Calculated properties

HSE06 run on BaAg2SiSe2Te2(110) (#42), 7.3 Å thick finished: calculated band gap = 2.5 eV
r2SCAN run on vanadium platinum nitride V3PtN (#12), (110) surface, 10.6 Å thick finished: work function = 3.8 eV
GW (G0W0@r²SCAN) run on Hg2OCl (#2), S-on-O substitution (S(O)), site fraction 1/8 finished: calculated width of the largest electronic gap close to E_F = 2.727 eV, calculated E_LUMO − E_HOMO = 2.727 eV
r2SCAN run on Cd4ZnO5 (R3m), Ga substituting for Zn, 1 in 4 finished: substitution energy E_sub = -1.1 eV
HSE06 run on CdTiTeO6 (#149) finished: a-axis lattice constant = 5.145 Å, c-axis length = 4.849 Å, crystal density = 5.735 g/cm³, average distance from each atom to its closest neighbor = 1.969 Å, min. internuclear distance = 1.916 Å
PET-MAD-S 1.6 (machine-learned potential) run on CaMg5Se6 (P31m) finished: polycrystalline shear modulus in the Voigt-Reuss-Hill approximation = 12.75 GPa, Young's modulus (Voigt–Reuss–Hill average) = 34.94 GPa, highest zone-center phonon frequency of the computed cell = 291.7 1/cm, Poisson's ratio (Voigt–Reuss–Hill average) = 0.370, longitudinal sound velocity v_l (polycrystalline) = 4.407 km/s, v_t (polycrystal) = 2.003 km/s
HSE06 run on Hf2Zn3 intermetallic, slab model of the (001) surface, ~8 Å thick, outermost Zn replaced by In finished: calculated band gap = 0.0 eV
HSE03 run on niobium oxide Nb4O5 (#137), Ru-on-Nb substitution (Ru(Nb)), site fraction 1/16 finished: DOS within ~0.4 eV of E_F = 0.170 states/eV per atom
r²SCAN+D4 run on barium indium telluride BaIn2Te4 (#125) finished: E_form = -1.0 eV per atom
r2SCAN run on Zr3NiAuCuAl3 (#143) finished: DOS within ~0.4 eV of E_F = 0.460 states/eV per atom
PBE0 run on akimotoite (MgSiO3) (R-3), Sb substituting for Si, 1 in 8 finished: calculated width of the largest electronic gap close to E_F = 3.494 eV, calculated E_LUMO − E_HOMO = 2.281 eV, net spin magnetization integrated over the cell = 1 μ_B, highest spin moment of any atom = 0.367 μ_B; vs lab value: undoped MgSiO3 (enstatite, Pbca): band gap = 8.8 eV (300 K, normal-incidence specular reflectance)
r2SCAN run on NaLiH2Se2 (#34) finished: CBM effective mass = 0.40 mₑ
r2SCAN run on In4PAs3 (#31), neutral As monovacancy (V(As)) (site 1 of 3), periodic cell with 32 atoms finished: average outward breathing displacement of the defect's nearest neighbours = -0.279 Å, largest displacement of a host atom = 0.679 Å
r²SCAN+rVV10 run on Ta3NbCo8 intermetallic (#115), neutral Nb-on-Ta antisite defect (Nb(Ta)) (next to 12 Co and 4 Ta), supercell size: 24 atoms, reference: pure elements (remark: doubtful: it includes the strain energy of another functional's geometry) finished: formation enthalpy = 0.1 eV
PET-OMat-S (machine-learned potential) run on Ba5Ge2Bi (#140), neutral Ge interstitial (Ge(i)), supercell size: 32 atoms, reference: pure elements finished: formation enthalpy = 0.2 eV
PBEsol run on manganese gallium germanide MnGaGe (#139), (001) surface, 11.5 Å thick (remark: doubtful) finished: spin polarization near E_F = -28.12 %